Relaxed structures from a DFT study of S on Sb's site at the Sb core of the 90° Shockley partial in GaSb (F-43m)

They can include metastable forms and reference structures, such as a clean host or a free molecule. Learned potentials proposed many of the starting structures, and made any amorphous part.

The defect in the dipole's cell (Ga288SSb287, charge -1), relaxed in r2SCAN:
576
Lattice="21.2393 -21.3152 0.0118 23.7565 21.3152 -0.032 0 0 17.3492" pbc="T T T"
Sb 22.118 -18.207 0.014
Ga 24.592 -17.308 0.013
Sb 24.487 -14.65 0.01
Sb 16.969 -14.642 0.008
Ga 19.479 -13.751 0.013
Ga 26.951 -13.715 0.006
Sb 11.875 -11.113 0.018
Sb 19.442 -11.089 0.011
Sb 26.917 -11.073 0.005
Ga 21.952 -10.205 0.009
Sb 29.425 -7.561 0.006
Sb 21.984 -7.546 0.012
Ga 24.489 -6.651 0.011
Ga 31.911 -6.693 0.032
Ga 9.302 -6.623 0.017
Ga 16.979 -6.647 0.005
Sb 9.211 -3.957 0.021
Sb 17.103 -3.985 0.001
Sb 24.636 -3.998 0
Ga 4.144 -3.104 0.017
Ga 19.656 -3.109 0.009
Sb 20.005 -0.462 0.009
Ga 1.247 0.451 0.041
Ga 22.518 0.456 -0.003
Sb 38.344 3.05 -0.004
Sb 22.849 3.103 0.006
Sb 15.512 3.24 0.003
Ga 33.038 3.849 0.023
Ga 25.378 4.002 0.006
Ga 40.834 4.013 -0.016
Ga 17.993 4.054 0.006
Sb 33.086 6.561 0.006
Sb 18.065 6.686 0.004
Sb 25.499 6.661 0.004
Ga 28.024 7.539 0.008
Ga 35.612 7.5 -0.014
Ga 20.549 7.565 0
Sb 20.572 10.212 -0.001
Sb 28.062 10.204 0
Ga 15.607 11.052 0.014
Ga 23.061 11.107 -0.008
Ga 30.58 11.09 0.007
Sb 15.586 13.684 0.049
Sb 23.021 13.762 -0.015
Sb 30.554 13.762 -0.007
Ga 25.514 14.651 -0.013
Sb 25.405 17.309 -0.022
Sb 3.784 -0.446 0.102
Ga 8.599 0.433 0.08
Ga 34.444 -3.281 0.153
Ga 14.944 0.68 0.347
Sb 34.924 -0.699 0.586
Ga 12.655 0.668 1.345
Sb 37.57 -0.64 1.888
Sb 13.229 -3.861 2.007
Sb 11.873 3.161 2.025
Sb 30.623 -11.094 2.148
Ga 13.172 -6.551 2.096
Ga 37.992 -3.245 2.145
Sb 31.024 -0.478 2.104
Ga 26.221 0.459 2.146
Ga 42.538 0.471 2.146
Ga 7.027 4.056 2.124
Ga 14.28 4.163 2.131
Sb 36.876 6.556 2.15
Ga 9.412 7.594 2.1
Sb 21.638 17.286 2.134
Ga 24.11 18.19 2.141
Sb 18.384 -18.196 2.174
Ga 20.872 -17.295 2.182
Sb 20.749 -14.642 2.178
Sb 28.186 -14.62 2.156
Ga 15.648 -13.804 2.177
Ga 23.241 -13.756 2.176
Sb 15.647 -11.113 2.171
Sb 23.198 -11.1 2.175
Ga 33.122 -10.278 2.16
Ga 10.619 -10.171 2.189
Ga 18.171 -10.211 2.182
Ga 25.686 -10.201 2.177
Sb 33.114 -7.656 2.17
Sb 25.712 -7.55 2.177
Sb 10.633 -7.471 2.18
Sb 18.21 -7.536 2.191
Ga 20.738 -6.659 2.184
Ga 28.204 -6.666 2.171
Sb 5.451 -3.97 2.196
Sb 20.875 -3.997 2.188
Sb 28.303 -4.014 2.171
Ga 23.407 -3.096 2.17
Ga 30.791 -3.131 2.178
Ga 7.96 -3.022 2.233
Ga 15.86 -3.043 2.151
Sb 23.688 -0.444 2.186
Ga 18.901 0.443 2.212
Sb 4.592 3.1 2.172
Sb 19.145 3.098 2.177
Sb 26.624 3.099 2.17
Ga 36.922 3.843 2.152
Ga 29.206 3.939 2.156
Ga 21.642 3.999 2.18
Sb 29.293 6.619 2.165
Sb 21.76 6.656 2.172
Sb 14.342 6.776 2.16
Ga 31.839 7.485 2.187
Ga 16.844 7.561 2.172
Ga 24.261 7.557 2.172
Sb 16.851 10.192 2.177
Sb 24.302 10.217 2.167
Sb 31.866 10.186 2.171
Ga 19.326 11.093 2.165
Ga 26.809 11.108 2.168
Sb 19.287 13.738 2.158
Sb 26.786 13.773 2.161
Ga 21.763 14.636 2.155
Ga 29.294 14.679 2.165
Sb 23.794 20.851 2.163
Ga 35.591 -6.816 2.258
Sb 35.559 -4.192 2.333
Sb 16.407 -0.425 2.251
Ga 5.087 0.457 2.256
Sb 34.271 2.982 2.251
Sb 7.678 -0.356 2.419
Ga 33.498 0.415 2.515
Sb 12.667 -0.376 3.876
Ga 12.078 -2.974 4.229
Sb 41.239 -0.465 4.235
Ga 38.663 0.439 4.168
Ga 10.668 4.112 4.225
Sb 16.965 -14.657 4.341
Sb 24.477 -14.657 4.346
Ga 19.476 -13.765 4.344
Ga 26.953 -13.767 4.34
Sb 19.443 -11.102 4.344
Sb 26.902 -11.121 4.34
Ga 29.383 -10.25 4.324
Ga 14.391 -10.163 4.33
Ga 21.951 -10.217 4.344
Sb 21.987 -7.558 4.345
Sb 29.377 -7.62 4.335
Sb 14.41 -7.467 4.305
Ga 31.873 -6.838 4.333
Ga 24.489 -6.656 4.343
Sb 31.868 -4.227 4.334
Sb 39.206 -4.061 4.341
Sb 24.611 -4.001 4.344
Ga 27.111 -3.101 4.337
Sb 27.376 -0.451 4.335
Ga 29.876 0.424 4.28
Ga 1.25 0.456 4.339
Sb 15.426 3.116 4.282
Sb 22.863 3.101 4.347
Sb 38.314 3.084 4.306
Sb 8.202 3.229 4.327
Ga 17.919 3.979 4.338
Ga 25.392 4.002 4.339
Ga 40.835 3.996 4.303
Sb 18.033 6.631 4.337
Sb 10.652 6.74 4.253
Sb 25.512 6.666 4.337
Ga 20.52 7.534 4.337
Ga 28.043 7.541 4.333
Ga 35.625 7.498 4.33
Ga 13.124 7.606 4.337
Sb 13.116 10.227 4.34
Sb 20.554 10.188 4.332
Sb 28.089 10.219 4.33
Ga 23.043 11.091 4.334
Ga 30.611 11.135 4.33
Sb 23.008 13.748 4.327
Sb 30.619 13.826 4.325
Ga 18.052 14.607 4.335
Ga 25.499 14.639 4.325
Sb 25.373 17.295 4.318
Ga 20.404 18.198 4.303
Sb 22.123 -18.206 4.351
Ga 24.598 -17.306 4.353
Sb 11.88 -11.114 4.352
Ga 16.957 -6.608 4.358
Ga 9.386 -6.503 4.357
Sb 17.055 -3.935 4.371
Sb 9.411 -3.791 4.361
Ga 4.104 -3.12 4.351
Ga 19.636 -3.089 4.361
Sb 3.759 -0.459 4.358
Sb 19.972 -0.44 4.443
Ga 15.15 0.44 4.399
Ga 22.513 0.452 4.39
Sb 30.43 3.047 4.364
Ga 33.055 3.88 4.433
Sb 33.088 6.579 4.389
Ga 15.62 11.028 4.356
Sb 15.607 13.651 4.384
Ga 34.287 -3.299 4.492
Ga 8.792 0.663 4.694
Sb 33.794 -0.704 4.969
Ga 11.072 0.655 5.699
Sb 31.188 -0.667 6.301
Sb 37.696 -0.495 6.409
Ga 42.472 0.448 6.432
Sb 11.815 3.147 6.375
Ga 9.423 7.578 6.443
Sb 18.351 -18.21 6.513
Ga 20.849 -17.313 6.518
Sb 20.734 -14.655 6.519
Sb 28.184 -14.612 6.524
Ga 23.23 -13.77 6.518
Ga 15.701 -13.749 6.51
Sb 15.674 -11.076 6.495
Sb 23.186 -11.112 6.516
Sb 30.627 -11.101 6.489
Ga 10.622 -10.174 6.52
Ga 18.195 -10.197 6.512
Ga 25.675 -10.218 6.506
Ga 33.113 -10.246 6.521
Sb 25.696 -7.568 6.513
Sb 33.108 -7.623 6.522
Sb 10.633 -7.476 6.522
Sb 18.232 -7.534 6.509
Ga 20.757 -6.656 6.515
Ga 28.188 -6.705 6.505
Ga 13.168 -6.555 6.495
Sb 28.256 -4.063 6.515
Sb 5.425 -4.007 6.508
Sb 20.897 -4 6.52
Sb 13.218 -3.862 6.485
Ga 30.741 -3.258 6.505
Ga 37.955 -3.158 6.491
Ga 7.92 -3.051 6.507
Ga 23.431 -3.099 6.53
Sb 23.751 -0.451 6.538
Ga 26.26 0.47 6.527
Sb 4.592 3.114 6.512
Sb 19.119 3.091 6.515
Sb 26.618 3.113 6.519
Ga 14.296 4.021 6.471
Ga 21.631 3.986 6.509
Ga 29.18 3.972 6.519
Ga 37.037 3.976 6.518
Ga 7.037 4.068 6.523
Sb 21.753 6.648 6.507
Sb 29.284 6.644 6.515
Sb 36.949 6.648 6.496
Sb 14.319 6.673 6.495
Ga 16.816 7.514 6.506
Ga 24.258 7.543 6.505
Ga 31.818 7.535 6.528
Sb 16.845 10.15 6.516
Sb 24.298 10.204 6.5
Sb 31.858 10.218 6.508
Ga 19.32 11.068 6.502
Ga 26.806 11.088 6.497
Sb 19.293 13.715 6.494
Sb 26.774 13.752 6.491
Ga 21.759 14.646 6.492
Ga 29.279 14.648 6.488
Sb 21.636 17.303 6.49
Ga 24.112 18.204 6.489
Sb 23.79 20.867 6.47
Ga 35.599 -6.809 6.551
Sb 35.566 -4.184 6.593
Ga 15.813 -3.002 6.56
Sb 7.339 -0.434 6.615
Ga 4.86 0.452 6.56
Ga 18.669 0.45 6.602
Sb 34.516 3.051 6.595
Sb 16.065 -0.341 6.748
Ga 35.25 0.473 6.809
Sb 11.071 -0.41 8.207
Sb 14.445 -7.517 8.642
Ga 11.71 -3.004 8.555
Sb 27.559 -0.453 8.633
Sb 41.358 -0.468 8.64
Ga 30.159 0.391 8.635
Ga 38.846 0.39 8.614
Ga 10.682 4.095 8.563
Sb 10.643 6.723 8.613
Sb 22.115 -18.208 8.688
Ga 24.59 -17.309 8.688
Sb 24.484 -14.652 8.686
Sb 16.968 -14.646 8.686
Ga 19.477 -13.753 8.69
Ga 26.95 -13.717 8.68
Sb 11.881 -11.103 8.693
Sb 19.444 -11.088 8.688
Sb 26.915 -11.076 8.678
Ga 14.404 -10.196 8.669
Ga 21.955 -10.204 8.687
Ga 29.404 -10.205 8.655
Sb 29.423 -7.563 8.674
Sb 21.99 -7.543 8.691
Ga 31.914 -6.706 8.682
Ga 9.302 -6.624 8.692
Ga 16.984 -6.643 8.68
Ga 24.498 -6.648 8.687
Sb 31.971 -4.068 8.729
Sb 39.163 -4.08 8.668
Sb 9.21 -3.958 8.694
Sb 17.109 -3.981 8.676
Sb 24.652 -3.99 8.709
Ga 4.143 -3.104 8.691
Ga 19.662 -3.105 8.687
Ga 27.179 -3.091 8.709
Sb 20.018 -0.459 8.692
Ga 1.234 0.448 8.707
Ga 22.539 0.454 8.69
Sb 38.338 3.04 8.674
Sb 8.265 3.112 8.662
Sb 22.853 3.103 8.684
Sb 30.484 3.051 8.665
Sb 15.511 3.241 8.679
Ga 33.079 3.903 8.717
Ga 25.381 4.002 8.687
Ga 40.83 4.005 8.664
Ga 17.991 4.056 8.682
Sb 33.096 6.597 8.68
Sb 18.063 6.688 8.681
Sb 25.5 6.661 8.68
Ga 28.026 7.535 8.683
Ga 35.629 7.514 8.665
Ga 13.118 7.589 8.663
Ga 20.547 7.568 8.675
Sb 13.106 10.224 8.681
Sb 20.571 10.215 8.674
Sb 28.063 10.201 8.674
Ga 15.614 11.021 8.68
Ga 23.059 11.109 8.667
Ga 30.58 11.091 8.682
Sb 15.601 13.645 8.692
Sb 23.02 13.764 8.661
Sb 30.554 13.763 8.667
Ga 18.051 14.596 8.654
Ga 25.513 14.653 8.661
Sb 25.403 17.311 8.654
Ga 20.373 18.185 8.664
Ga 34.467 -3.27 8.794
Sb 3.775 -0.447 8.774
Ga 8.6 0.432 8.756
Ga 14.94 0.681 9.023
Sb 34.936 -0.678 9.177
Ga 12.653 0.667 10.021
Sb 13.227 -3.861 10.68
Sb 37.52 -0.645 10.667
Sb 11.873 3.159 10.702
Sb 28.186 -14.614 10.833
Sb 15.65 -11.11 10.847
Sb 30.618 -11.086 10.824
Ga 28.21 -6.665 10.84
Ga 13.172 -6.551 10.771
Ga 15.857 -3.044 10.822
Ga 26.327 0.451 10.836
Ga 42.524 0.466 10.812
Sb 4.593 3.103 10.846
Sb 26.641 3.102 10.844
Ga 36.932 3.845 10.835
Ga 7.027 4.06 10.8
Ga 14.281 4.156 10.812
Sb 29.299 6.625 10.842
Sb 36.883 6.558 10.829
Sb 21.76 6.658 10.844
Sb 14.347 6.768 10.846
Ga 9.412 7.599 10.778
Ga 24.261 7.559 10.846
Sb 24.303 10.219 10.84
Sb 31.867 10.192 10.847
Ga 19.328 11.094 10.841
Ga 26.81 11.11 10.84
Sb 19.285 13.74 10.836
Sb 26.786 13.774 10.834
Ga 21.76 14.638 10.831
Ga 29.294 14.679 10.84
Sb 21.641 17.289 10.821
Ga 24.112 18.193 10.82
Sb 23.785 20.854 10.83
Sb 18.381 -18.197 10.853
Ga 20.869 -17.295 10.858
Sb 20.751 -14.64 10.855
Ga 15.652 -13.801 10.855
Ga 23.243 -13.753 10.852
Sb 23.204 -11.097 10.852
Ga 10.622 -10.17 10.867
Ga 18.174 -10.207 10.858
Ga 25.694 -10.196 10.853
Ga 33.097 -10.235 10.869
Sb 33.093 -7.588 10.868
Sb 10.634 -7.47 10.855
Sb 18.214 -7.533 10.866
Sb 25.718 -7.545 10.855
Ga 35.609 -6.877 10.885
Ga 20.744 -6.654 10.86
Sb 5.452 -3.97 10.869
Sb 20.877 -3.991 10.869
Sb 28.359 -4.018 10.904
Ga 37.925 -3.256 10.86
Ga 23.407 -3.087 10.86
Ga 7.96 -3.022 10.907
Sb 31.136 -0.513 10.928
Sb 16.406 -0.427 10.922
Sb 23.757 -0.441 10.858
Ga 18.898 0.446 10.884
Ga 5.084 0.458 10.927
Sb 34.283 3.007 10.924
Sb 19.145 3.101 10.852
Ga 29.216 3.945 10.858
Ga 21.641 4.002 10.853
Ga 31.843 7.495 10.87
Ga 16.845 7.562 10.851
Sb 16.854 10.192 10.858
Sb 35.505 -4.281 10.968
Ga 30.881 -3.18 10.972
Sb 7.676 -0.356 11.093
Ga 33.588 0.428 11.135
Sb 12.665 -0.379 12.55
Ga 12.077 -2.975 12.903
Sb 41.274 -0.456 12.935
Ga 38.702 0.422 12.886
Ga 10.669 4.113 12.9
Sb 10.653 6.743 12.928
Sb 22.131 -18.196 13.025
Ga 24.607 -17.291 13.027
Sb 16.967 -14.657 13.017
Sb 24.494 -14.636 13.021
Ga 19.476 -13.761 13.021
Ga 26.973 -13.732 13.015
Sb 11.88 -11.116 13.028
Sb 19.447 -11.099 13.02
Sb 26.937 -11.074 13.017
Ga 14.39 -10.164 13.005
Ga 21.955 -10.211 13.02
Ga 29.428 -10.185 13.002
Sb 21.994 -7.552 13.021
Sb 14.409 -7.468 12.98
Sb 29.423 -7.525 13.017
Ga 16.955 -6.608 13.032
Ga 24.496 -6.646 13.022
Ga 31.897 -6.611 13.024
Ga 9.386 -6.503 13.032
S 31.904 -4.12 13.037
Sb 39.19 -4.058 13.027
Sb 24.624 -3.992 13.023
Sb 17.047 -3.935 13.043
Sb 9.411 -3.791 13.035
Ga 4.109 -3.118 13.025
Ga 19.623 -3.085 13.031
Ga 27.126 -3.083 13.038
Sb 3.759 -0.456 13.028
Sb 27.479 -0.446 13.039
Ga 1.252 0.463 13.005
Ga 22.528 0.454 13.044
Sb 15.43 3.106 12.955
Sb 22.865 3.104 13.016
Sb 38.312 3.071 12.992
Sb 8.203 3.232 13.002
Ga 17.919 3.983 13.014
Ga 25.395 4.001 13.014
Ga 40.825 3.996 12.982
Sb 18.034 6.636 13.016
Sb 25.514 6.666 13.007
Ga 20.522 7.534 13.011
Ga 28.042 7.549 13.006
Ga 35.625 7.495 13.009
Ga 13.122 7.613 13.012
Sb 13.118 10.24 13.016
Sb 20.557 10.187 13.005
Sb 28.088 10.225 13.002
Ga 15.624 11.041 13.035
Ga 23.045 11.091 13.008
Ga 30.612 11.136 13.008
Sb 23.008 13.747 13.001
Sb 30.619 13.827 13
Ga 18.049 14.613 13.011
Ga 25.499 14.639 12.999
Sb 25.38 17.295 12.991
Ga 20.393 18.206 12.981
Ga 34.214 -3.329 13.093
Sb 34.853 -0.801 13.054
Sb 19.98 -0.439 13.105
Ga 15.148 0.433 13.071
Sb 30.439 3.045 13.052
Ga 33.046 3.88 13.112
Sb 33.091 6.579 13.064
Sb 15.6 13.663 13.059
Ga 30.026 0.393 13.161
Ga 8.79 0.664 13.367
Ga 11.071 0.655 14.373
Sb 11.816 3.146 15.048
Ga 30.828 -3.07 15.121
Ga 37.911 -3.118 15.145
Sb 31.511 -0.527 15.145
Sb 37.683 -0.465 15.133
Ga 42.517 0.454 15.11
Ga 14.299 4.013 15.141
Ga 9.428 7.588 15.115
Sb 23.82 20.87 15.15
Sb 18.358 -18.207 15.187
Ga 20.853 -17.307 15.192
Sb 20.741 -14.648 15.192
Sb 28.189 -14.601 15.198
Ga 15.685 -13.764 15.183
Ga 23.237 -13.76 15.192
Sb 15.665 -11.087 15.169
Sb 23.198 -11.102 15.19
Sb 30.631 -11.085 15.165
Ga 10.621 -10.176 15.196
Ga 18.187 -10.203 15.185
Ga 25.687 -10.2 15.182
Ga 33.1 -10.191 15.165
Sb 10.632 -7.477 15.197
Sb 18.226 -7.539 15.182
Sb 25.711 -7.549 15.19
Sb 33.104 -7.541 15.191
Ga 35.612 -6.78 15.24
Ga 20.75 -6.659 15.187
Ga 28.204 -6.67 15.195
Ga 13.167 -6.556 15.17
Sb 5.427 -4.006 15.183
Sb 20.88 -4.002 15.185
Sb 28.354 -4.031 15.162
Sb 13.215 -3.863 15.16
Ga 7.921 -3.051 15.183
Ga 23.407 -3.097 15.19
Ga 15.809 -3.004 15.236
Sb 23.739 -0.45 15.196
Ga 4.859 0.455 15.233
Ga 26.247 0.466 15.182
Sb 4.595 3.119 15.186
Sb 19.121 3.09 15.186
Sb 26.617 3.111 15.189
Ga 36.996 3.933 15.189
Ga 21.632 3.986 15.18
Ga 29.177 3.991 15.193
Ga 7.04 4.076 15.197
Sb 21.755 6.647 15.179
Sb 36.932 6.617 15.175
Sb 14.325 6.665 15.16
Sb 29.279 6.657 15.186
Ga 16.815 7.526 15.184
Ga 24.26 7.542 15.177
Ga 31.819 7.528 15.206
Sb 16.843 10.166 15.2
Sb 24.299 10.203 15.173
Sb 31.858 10.213 15.185
Ga 19.324 11.065 15.175
Ga 26.807 11.089 15.172
Sb 19.292 13.71 15.165
Sb 26.775 13.753 15.165
Ga 21.759 14.644 15.166
Ga 29.28 14.649 15.163
Sb 21.643 17.3 15.154
Ga 24.118 18.205 15.16
Sb 35.502 -4.164 15.251
Sb 7.338 -0.433 15.289
Ga 18.669 0.45 15.265
Sb 34.472 2.982 15.256
Sb 16.065 -0.343 15.419
Ga 35.075 0.352 15.424
Sb 11.071 -0.409 16.881
Ga 30.007 0.336 17.149
Ga 11.71 -3.004 17.231
Ga 38.933 0.429 17.243
Ga 10.683 4.096 17.235
Ga 14.397 -10.203 17.342
Ga 29.405 -10.202 17.336
Sb 14.441 -7.522 17.316
Sb 31.951 -4.058 17.337
Sb 39.162 -4.089 17.292
Ga 27.152 -3.091 17.335
Sb 27.447 -0.452 17.335
Sb 41.41 -0.469 17.316
Sb 30.435 3.004 17.32
Sb 8.266 3.113 17.335
Sb 10.645 6.725 17.283
Ga 13.121 7.59 17.312
Sb 13.109 10.225 17.311
Ga 18.052 14.59 17.325
Ga 20.372 18.179 17.317
